Relaxed structures from a DFT study of the reaction Al-N-H* + AlMe3 → Al-N-AlMe2* + CH4 (next cycle's ligand exchange; following N-H* + AlMe3 → N-AlMe2* + CH4 and then N-AlMe2* + NH3 → N-AlMe(NH2)* + CH4 and then N-AlMe(NH2)* + NH3 → N-Al(NH2)2* + CH4; the grafted Al is bonded to one N and two NH2 of the surface) on β-Si3N4(0001) with 6.0 NH2 and 6.0 NH per nm²

They can include metastable forms, forms that only their symmetry keeps from distorting, and reference structures, such as a clean host or a free molecule. Many lattices were held, and may come from another functional. Learned potentials proposed many of the starting structures, and made any amorphous part.

A slab (2 Al, 2 C, 53 H, 71 N and 45 Si atoms), relaxed in r2SCAN+rVV10 with the first 60 atoms held:
173
Lattice="13.1581 0 0 -6.5791 11.3953 0 0 0 27.5" pbc="T T F"
H 10.907 0.976 6
H 6.859 1.361 6
H 1.971 1.461 6
H 4.328 4.775 6
H 0.28 5.159 6
H 8.55 5.26 6
H -2.251 8.573 6
H 6.859 8.958 6
H 1.971 9.058 6
H 4.546 1.866 6.36
H -0.657 2.727 6.36
H 9.268 3.005 6.359
H -2.033 5.664 6.36
H 5.922 6.525 6.36
H 2.69 6.803 6.359
H 4.546 9.463 6.36
H -0.657 10.323 6.36
H -3.89 10.602 6.359
N 8.772 0 7.197
Si 10.487 0.212 7.197
Si 7.731 1.378 7.197
Si 1.52 2.207 7.197
N -0.203 2.392 7.197
N 4.609 2.426 7.197
N 8.752 2.779 7.197
N 2.193 3.798 7.197
Si 3.908 4.011 7.197
Si 1.152 5.177 7.197
Si 8.099 6.006 7.197
N -1.97 6.225 7.197
N 6.376 6.19 7.197
N 2.173 6.577 7.197
N -4.386 7.597 7.197
Si -2.672 7.809 7.197
Si 7.731 8.975 7.197
Si 1.52 9.804 7.197
N -0.203 9.989 7.197
N 4.609 10.023 7.197
N -4.406 10.375 7.197
N 4.386 0 8.649
N 10.985 1.02 8.649
N 1.97 1.372 8.649
N 6.782 1.406 8.649
Si 5.059 1.591 8.649
Si -1.152 2.42 8.649
Si 9.251 3.586 8.649
N -2.193 3.798 8.649
N 4.406 4.818 8.649
N 0.203 5.205 8.649
N 8.549 5.171 8.649
Si -1.52 5.39 8.649
Si 5.427 6.218 8.649
Si 2.672 7.384 8.649
N 4.386 7.597 8.649
N -2.173 8.617 8.649
N 1.97 8.969 8.649
N 6.782 9.003 8.649
Si 5.059 9.188 8.649
Si -1.152 10.017 8.649
Si -3.908 11.183 8.649
N 8.771 0 10.118
Si 10.493 0.202 10.095
Si 7.741 1.392 10.099
Si 1.506 2.206 10.102
N -0.215 2.401 10.09
N 4.613 2.407 10.093
N 8.754 2.8 10.096
N 2.192 3.797 10.131
Si 3.912 3.994 10.1
Si 1.157 5.187 10.102
Si 8.087 6.009 10.104
N -1.963 6.215 10.094
N 6.36 6.191 10.096
N 2.186 6.585 10.092
N -4.388 7.601 10.137
Si -2.665 7.8 10.105
Si 7.732 8.988 10.103
Si 1.509 9.807 10.093
N -0.217 9.977 10.099
N 4.614 10.009 10.101
N -4.399 10.387 10.096
N 10.979 1.027 11.527
N 6.795 1.412 11.548
Si 5.08 1.565 11.545
Si -1.167 2.418 11.546
Si 2.677 7.395 11.547
N 1.974 8.971 11.539
N 1.958 1.37 11.553
Si 9.241 3.608 11.561
N -2.197 3.808 11.645
N 4.409 4.796 11.557
N 0.214 5.232 11.558
N 8.527 5.186 11.563
Si -1.508 5.393 11.559
Si 5.412 6.206 11.551
N -2.17 8.593 11.568
N 6.784 9.014 11.556
Si 5.056 9.217 11.594
Si -1.143 9.984 11.574
Si -3.904 11.194 11.556
N 4.39 7.6 11.662
N -2.181 11.371 11.655
N -0.155 2.427 12.921
N 4.557 2.418 12.919
N 8.735 2.75 12.945
N 6.412 6.203 12.938
N -2.031 6.253 12.943
N 2.19 6.519 12.939
N -4.408 10.328 12.947
Si 10.504 0.239 12.996
Si 7.725 1.374 13.011
Si 1.535 2.206 13.013
Si 3.899 3.984 13.001
Si 1.145 5.159 13.019
Si 8.109 6.004 13.033
Si -2.695 7.824 13.031
Si 7.719 8.97 12.999
Si 1.594 9.833 12.983
N -0.116 9.978 12.959
N 4.572 10.061 12.981
N 8.788 0.024 13.136
N 2.193 3.797 13.165
N 8.748 7.603 13.197
H 4.145 1.79 13.61
H 9.512 2.655 13.608
H -0.499 3.093 13.613
H -2.434 5.612 13.628
H 2.984 6.418 13.57
H -3.637 10.251 13.614
H -0.442 10.682 13.627
H 5.965 6.716 13.69
N 10.873 1.222 14.371
N 6.73 1.257 14.417
N 2.105 1.393 14.425
N 0.15 5.096 14.424
N 8.654 5.193 14.446
N -2.268 8.739 14.428
N 2.265 9.001 14.396
N 6.687 9.073 14.448
H 11.853 1.414 14.53
N 4.373 4.788 14.456
H 1.926 8.043 14.466
H 1.847 0.426 14.56
H 6.049 1.987 14.577
H 8.411 4.223 14.59
H 5.372 4.866 14.602
H -0.52 5.841 14.564
H -1.291 8.955 14.574
Al 4.436 9.217 14.637
H 6.668 10.039 14.779
H 10.467 0.804 15.204
H 7.093 8.547 15.22
H 7.233 1.032 15.267
H 2.031 1.919 15.285
H 3.938 4.374 15.273
H 0.632 4.871 15.285
H 8.684 5.721 15.307
H -2.716 8.452 15.289
H 2.037 9.496 15.26
H 3.785 6.801 15.383
N 4.468 7.531 15.548
H 5.35 7.031 15.583
N 4.394 10.076 16.225
H 4.692 10.984 16.541
Al 4.332 8.562 17.275
H 1.762 8.104 17.387
H 6.884 8.175 17.703
C 2.601 8.057 18.097
C 5.962 8.067 18.294
H 2.611 7.038 18.505
H 5.936 7.029 18.652
H 2.327 8.717 18.93
H 6.109 8.69 19.185

A slab (2 Al, 2 C, 53 H, 71 N and 45 Si atoms), relaxed in r2SCAN+rVV10 with the first 60 atoms held:
173
Lattice="13.1581 0 0 -6.5791 11.3953 0 0 0 27.5" pbc="T T F"
H 10.907 0.976 6
H 6.859 1.361 6
H 1.971 1.461 6
H 4.328 4.775 6
H 0.28 5.159 6
H 8.55 5.26 6
H -2.251 8.573 6
H 6.859 8.958 6
H 1.971 9.058 6
H 4.546 1.866 6.36
H -0.657 2.727 6.36
H 9.268 3.005 6.359
H -2.033 5.664 6.36
H 5.922 6.525 6.36
H 2.69 6.803 6.359
H 4.546 9.463 6.36
H -0.657 10.323 6.36
H -3.89 10.602 6.359
N 8.772 0 7.197
Si 10.487 0.212 7.197
Si 7.731 1.378 7.197
Si 1.52 2.207 7.197
N -0.203 2.392 7.197
N 4.609 2.426 7.197
N 8.752 2.779 7.197
N 2.193 3.798 7.197
Si 3.908 4.011 7.197
Si 1.152 5.177 7.197
Si 8.099 6.006 7.197
N -1.97 6.225 7.197
N 6.376 6.19 7.197
N 2.173 6.577 7.197
N -4.386 7.597 7.197
Si -2.672 7.809 7.197
Si 7.731 8.975 7.197
Si 1.52 9.804 7.197
N -0.203 9.989 7.197
N 4.609 10.023 7.197
N -4.406 10.375 7.197
N 4.386 0 8.649
N 10.985 1.02 8.649
N 1.97 1.372 8.649
N 6.782 1.406 8.649
Si 5.059 1.591 8.649
Si -1.152 2.42 8.649
Si 9.251 3.586 8.649
N -2.193 3.798 8.649
N 4.406 4.818 8.649
N 0.203 5.205 8.649
N 8.549 5.171 8.649
Si -1.52 5.39 8.649
Si 5.427 6.218 8.649
Si 2.672 7.384 8.649
N 4.386 7.597 8.649
N -2.173 8.617 8.649
N 1.97 8.969 8.649
N 6.782 9.003 8.649
Si 5.059 9.188 8.649
Si -1.152 10.017 8.649
Si -3.908 11.183 8.649
N 8.773 -0.001 10.123
Si 10.496 0.198 10.096
Si 7.743 1.393 10.098
Si 1.509 2.209 10.098
N -0.214 2.397 10.087
N 4.617 2.413 10.092
N 8.759 2.797 10.095
N 2.192 3.799 10.124
Si 3.913 4.002 10.114
Si 1.155 5.184 10.099
Si 8.091 6.007 10.103
N -1.965 6.215 10.091
N 6.361 6.199 10.103
N 2.181 6.584 10.091
N -4.39 7.604 10.136
Si -2.668 7.799 10.102
Si 7.727 8.989 10.109
Si 1.51 9.807 10.089
N -0.215 9.975 10.097
N 4.612 10.004 10.107
N -4.402 10.386 10.091
N 10.993 1.012 11.533
N 1.964 1.371 11.544
N 6.799 1.416 11.55
Si 5.081 1.572 11.541
Si -1.158 2.411 11.547
N 0.21 5.239 11.549
Si 2.672 7.386 11.543
N 1.967 8.965 11.538
Si -3.892 11.2 11.54
Si 9.252 3.61 11.556
N -2.187 3.8 11.645
N 4.4 4.795 11.583
N 8.565 5.194 11.552
Si -1.513 5.392 11.555
Si 5.411 6.2 11.56
N -2.169 8.592 11.564
N 6.777 9.014 11.573
Si 5.047 9.205 11.603
Si -1.147 9.984 11.565
N -2.172 11.376 11.635
N 4.38 7.594 11.653
N -0.146 2.418 12.921
N 4.555 2.401 12.924
N 8.747 2.746 12.942
N -2.051 6.251 12.935
N 2.172 6.523 12.949
N -4.375 10.328 12.918
Si 10.505 0.234 13.001
Si 7.728 1.38 13.011
Si 1.547 2.208 13.005
Si 1.134 5.144 13.01
Si 8.101 6.005 13.023
N 6.401 6.174 12.961
Si -2.713 7.823 13.021
Si 7.723 8.996 13.015
Si 1.579 9.845 12.96
N -0.125 9.985 12.958
N 4.527 10.029 13.001
N 8.787 0.023 13.142
N 2.19 3.8 13.138
Si 3.907 3.975 13.061
N 8.728 7.607 13.189
H 4.114 1.765 13.591
H 9.525 2.648 13.604
H -0.467 3.119 13.593
H -2.468 5.612 13.614
H 5.92 5.568 13.643
H 2.943 6.47 13.609
H -3.616 10.264 13.598
H -0.44 10.707 13.615
N 10.894 1.209 14.37
N 6.734 1.25 14.418
N 2.127 1.399 14.412
N 0.102 5.043 14.383
N 8.64 5.179 14.432
H 1.88 8.008 14.394
N -2.275 8.732 14.423
N 2.204 8.977 14.405
H 11.863 1.481 14.47
H 5.988 1.92 14.539
H 8.405 4.201 14.535
N 4.495 4.621 14.523
H -0.581 5.779 14.504
H 5.403 7.126 14.467
H -1.294 8.954 14.533
N 6.765 9.244 14.479
H 1.89 0.434 14.578
Al 4.235 9.17 14.621
H 6.687 10.248 14.629
H 5.299 4.057 14.797
H 10.545 0.78 15.224
H 0.589 4.857 15.25
N 4.733 7.428 15.188
H 1.831 9.432 15.239
H 7.245 1.104 15.28
H 2.154 1.949 15.26
H 8.539 5.685 15.302
H -2.671 8.388 15.288
H 7.258 8.862 15.283
H 5.346 7.752 15.939
Al 4.147 5.738 15.966
H 1.61 6.533 16.08
N 4.165 10.198 16.143
H 4.964 10.725 16.473
C 2.334 6.006 16.71
H 6.517 5.237 16.921
H 1.854 5.075 17.041
H 3.751 9.768 16.964
C 5.507 5.327 17.348
H 2.451 6.612 17.62
H 5.312 4.379 17.866
H 5.57 6.09 18.136
